First-principles data

baddeleyite-type hafnium oxide, N dopant on an O site paired with a Ta dopant on a Hf site, charge 0, on the O site with 4 Hf at 2.14 to 2.25 Å
functional: r²SCAN
remark: such values missed their lab check
O 1s BE(defective) − BE(pristine), initial state only, 2-atom mean for the lower-valued of 2 kinds of site at 2.2 Å from the defect centre: 0.10 eV
O 1s BE shift vs. defect-free bulk in the initial-state approximation (single atom 2.2 Å from the defect centre, higher-valued of 2 environments at this distance): 0.31 eV
initial-state shift in O 1s core-electron binding energy (ΔCEBE) from its perfect-crystal value, for a single atom 2.6 Å from the defect center: 0.40 eV
initial-state shift in O 1s core-electron binding energy (ΔCEBE) from its perfect-crystal value, for a single atom 2.7 Å from the defect center: 0.22 eV
initial-state shift in O 1s core-electron binding energy (ΔCEBE) from its perfect-crystal value, for a single atom 3.1 Å from the defect center: 0.06 eV
initial-state shift in O 1s core-electron binding energy (ΔCEBE) from its perfect-crystal value, for a single atom 3.2 Å from the defect center: -0.02 eV

α-Al2O3 [R-3c], Ca on Al's site next to Si on Al's site, charge -2
functional: r²SCAN
remark: such values missed their lab check
initial-state shift in O 1s core-electron binding energy (ΔCEBE) from its perfect-crystal value, for a single atom 1.1 Å from the defect center: -0.53 eV
initial-state shift in O 1s core-electron binding energy (ΔCEBE) from its perfect-crystal value, for a single atom 1.9 Å from the defect center: 0.14 eV
oxygen 1s initial-state core-level shift (CLS) in binding energy with respect to the pristine crystal, for the one atom with the lower value among 2 inequivalent types 2.5 Å from the center of the defect: -1.68 eV
O 1s BE shift vs. defect-free bulk in the initial-state approximation (single atom 2.5 Å from the defect centre, higher-valued of 2 environments at this distance): 0.32 eV
oxygen 1s initial-state core-level shift (CLS) in binding energy with respect to the pristine crystal, for the one atom with the lower value among 2 inequivalent types 2.6 Å from the center of the defect: -1.66 eV
O 1s BE shift vs. defect-free bulk in the initial-state approximation (single atom 2.6 Å from the defect centre, higher-valued of 2 environments at this distance): -1.34 eV